HSE03 run on TaW in Fd-3m, No. 227 (remark: doubtful) finished: avg. Fermi velocity vF = 7.176 10⁵ m/s
rev-vdW-DF2 run on Li₂PtCa in P4/mmm, No. 123, lattice parameters set to CaPtAu₂ values (remark: doubtful) finished: avg. Fermi velocity vF = 5.096 10⁵ m/s
GGA-PBEsol run on Ca2Au in I4/mmm, on the lattice of Ca2Rh finished: avg. Fermi velocity vF = 5.141 10⁵ m/s, orientationally averaged unscreened plasma frequency = 5.226 eV, in-plane Drude plasma frequency = 5.200 eV, unscreened plasma frequency along c = 5.280 eV, directionally averaged resistivity–mean free path product = 12.22 10⁻¹⁶ Ω m², in-plane ρλ product = 12.29 10⁻¹⁶ Ω m²
r²SCAN run on Mg2ScAu in P4mm (remark: doubtful) finished: avg. Fermi velocity vF = 5.986 10⁵ m/s
vdW-DF run on Pt₃Rh in Pm-3m, No. 221 (remark: doubtful) finished: avg. Fermi velocity vF = 2.780 10⁵ m/s
GGA-PBEsol run on L21 InAu₂Ce finished: avg. Fermi velocity vF = 2.056 10⁵ m/s, spin polarization around the Fermi energy = 50.60 %, largest single-site spin moment (m_max) = 0.392 Bohr magnetons
rSCAN run on Nb2PtNi in P4/mmm (remark: doubtful) finished: avg. Fermi velocity vF = 4.675 10⁵ m/s
HSE12s run on MgSrBa₂ in P4/mmm, No. 123, lattice parameters set to Ba₂SrZn values (remark: doubtful) finished: avg. Fermi velocity vF = 2.010 10⁵ m/s
r²SCAN run on TiAu2Ga in Fm-3m finished: avg. Fermi velocity vF = 4.736 10⁵ m/s
vdW-DF3-opt1 run on indium(III) antimonide in P4/nmm, No. 129 (remark: doubtful) finished: avg. Fermi velocity vF = 6.155 10⁵ m/s
TM run on In₂CdZr in P4/mmm, No. 123 (remark: doubtful) finished: avg. Fermi velocity vF = 7.394 10⁵ m/s
GGA-PBEsol run on InZrLu₂ in P4/mmm, No. 123, lattice parameters set to Sc₂ZrIn values (remark: doubtful) finished: avg. Fermi velocity vF = 3.074 10⁵ m/s
revTPSS run on NiCuAl2 in R3m (remark: doubtful) finished: avg. Fermi velocity vF = 5.974 10⁵ m/s
LDA run on MgTa2Zr in P4mm (remark: doubtful) finished: avg. Fermi velocity vF = 2.609 10⁵ m/s
r²SCAN run on SrGa2Bi in P4/mmm, on the lattice of SrSn2Bi (remark: doubtful) finished: avg. Fermi velocity vF = 6.355 10⁵ m/s
mBEEF run on RuMoV₂ in Fm-3m, No. 225, lattice parameters set to Nb₂MoRu values (remark: doubtful) finished: avg. Fermi velocity vF = 2.266 10⁵ m/s
GGA-PBEsol run on Ca2AuSn in P4/mmm (remark: doubtful) finished: avg. Fermi velocity vF = 6.948 10⁵ m/s
r²SCAN run on Sc2CuGa in P4/mmm (remark: doubtful) finished: avg. Fermi velocity vF = 3.614 10⁵ m/s
HSE06 run on metallic rhodium in P6₃/mmc, No. 194, (0001) in-plane biaxial strain of -2% (remark: doubtful) finished: avg. Fermi velocity vF = 4.967 10⁵ m/s
SCAN run on SnIn₂Ag in P4mm, No. 99 (remark: doubtful) finished: avg. Fermi velocity vF = 9.050 10⁵ m/s
r²SCAN run on α-ditantalum carbide in P-3m1, No. 164, (11-20)-plane biaxial strain: +1.6%, cell clamped out of plane (remark: doubtful) finished: avg. Fermi velocity vF = 4.359 10⁵ m/s, ΔE vs. the undeformed cell = 13.97 meV per atom
r²SCAN run on PtIrScMg in F-43m, No. 216 finished: avg. Fermi velocity vF = 4.704 10⁵ m/s, orientationally averaged unscreened plasma frequency = 3.600 eV, directionally averaged resistivity–mean free path product = 25.39 10⁻¹⁶ Ω m²
LAK run on NaSrBa₂ in F-43m, No. 216 (remark: doubtful) finished: avg. Fermi velocity vF = 2.522 10⁵ m/s
GGA-PBEsol run on ZnTi in P4/nmm, No. 129, lattice parameters set to TiAg values (remark: doubtful) finished: avg. Fermi velocity vF = 2.792 10⁵ m/s
BLYP run on RhPtZnGa in Pmmm (remark: doubtful) finished: avg. Fermi velocity vF = 5.593 10⁵ m/s
SCAN run on ZnPd₃ in Pm-3m, No. 221 finished: avg. Fermi velocity vF = 3.774 10⁵ m/s
GGA-PBEsol run on ZrWGe₂ in P-6m2, No. 187, lattice parameters set to WTiGe₂ values finished: avg. Fermi velocity vF = 4.239 10⁵ m/s, orientationally averaged unscreened plasma frequency = 5.142 eV, in-plane Drude plasma frequency = 5.720 eV, unscreened plasma frequency along c = 3.728 eV, directionally averaged resistivity–mean free path product = 12.58 10⁻¹⁶ Ω m², in-plane ρλ product = 9.868 10⁻¹⁶ Ω m²
r²SCAN run on GaZnCaSr in F-43m, No. 216 (remark: doubtful) finished: avg. Fermi velocity vF = 6.325 10⁵ m/s
TM run on InZrMg₂ in P4/mmm, No. 123 (remark: doubtful) finished: avg. Fermi velocity vF = 4.221 10⁵ m/s
LDA run on YNa₂Ba in P4/mmm, No. 123 (remark: doubtful) finished: avg. Fermi velocity vF = 2.202 10⁵ m/s
r²SCAN-L run on Al2RuPd in Fm-3m (remark: doubtful) finished: avg. Fermi velocity vF = 4.980 10⁵ m/s
SOGGA run on ordered AuMg₀.₅Zn₀.₅ in P4/mmm, No. 123 (remark: doubtful) finished: avg. Fermi velocity vF = 12.96 10⁵ m/s